Simulation summary

- AlN(0001) with 3/4 ML NH2 and 1/4 ML NH3 on the top-layer Al atoms, reaction N-H* + HfI4 → N-HfI3* + HI, supercell area 1.00 nm², p_gas = 10 Pa: transition-state theory on r2SCAN+rVV10 (remark: this method missed its lab check on sticking probabilities; the adsorbed by-product has given its proton to another atom; the polar slab has an unscreened field) log10 of the net rate per site in s⁻¹, ignoring competing reactions (150 °C) 4.0, log10 of the net rate per site in s⁻¹, ignoring competing reactions (250 °C) 3.9, log10 of the net rate per site in s⁻¹, ignoring competing reactions (350 °C) 3.9, log10 of the net rate per site in s⁻¹, ignoring competing reactions (450 °C) 3.9
- clean (100)-oriented TiN surface, reaction Ru(dmbd)(CO)3 → Ru(dmbd)(CO)2* + CO* (Ru(dmbd)(CO)3 = tricarbonyl(2,3-dimethylbutadiene)ruthenium) at a full inhibitor layer of butylphosphonic acid (bound by BuPO3H2 → PC4H10O3* + ½ H2; 5.6 per nm²), supercell area 1.78 nm², p_gas = 10 Pa: transition-state theory on rev-vdW-DF2//r2SCAN+rVV10 (remark: not checked against measurements; a surface atom is drawn up, over an unknown barrier; from a constrained structure, not a true saddle; its electronic state is in doubt; the final products' energy is unknown; with estimated vibrations) log10 of the net rate per site in s⁻¹, ignoring competing reactions (150 °C) -132.1, log10 of the net rate per site in s⁻¹, ignoring competing reactions (250 °C) -107.4, log10 of the net rate per site in s⁻¹, ignoring competing reactions (350 °C) -90.6
- clean Ru(0001) surface, reaction [C2F3O2]* + Ru(tmm)(CO)3 → [C2F3O2]Ru(tmm)(CO)2* + CO (Ru(tmm)(CO)3 = tricarbonyl(trimethylenemethane)ruthenium) at a full inhibitor layer of CF3COOH (bound by CF3COOH → C2O2F3* + ½ H2; 6.3 per nm²), less one molecule per cell,, supercell area 1.57 nm², p_gas = 10 Pa: transition-state theory on optB88-vdW//r2SCAN+rVV10 (remark: not checked against measurements; a higher saddle may lie on the way; an unconfirmed saddle; the separated products may be too high; with estimated vibrations) log10 of the net rate per site in s⁻¹, ignoring competing reactions (150 °C) -26.6, log10 of the net rate per site in s⁻¹, ignoring competing reactions (250 °C) -21.8, log10 of the net rate per site in s⁻¹, ignoring competing reactions (350 °C) -18.4
- amorphous WO3 with 4.1 OH/nm² (model of the native oxide on W), reaction O-H* + Si(nPr)(OMe)3 → O-Si(nPr)(OMe)2* + MeOH (Si(nPr)(OMe)3 = trimethoxy(propyl)silane), supercell area 1.46 nm², p_gas = 10 Pa: transition-state theory on HSE06-D3(BJ)//r2SCAN+rVV10 (remark: r2SCAN+rVV10 missed its lab check on sticking probabilities; a higher saddle may lie on the way; an upper limit; no saddle was found; one patch of a glass that a learned potential made) log10 of the net rate per site in s⁻¹, ignoring competing reactions (150 °C) 4.3, log10 of the net rate per site in s⁻¹, ignoring competing reactions (250 °C) 4.3, log10 of the net rate per site in s⁻¹, ignoring competing reactions (350 °C) 4.2, log10 of the net rate per site in s⁻¹, ignoring competing reactions (450 °C) 4.2